DFT results

[r2SCAN] tetragonal AlSc2N3 [I4/mmm]: cell volume per atom = 10.5 Å³/atom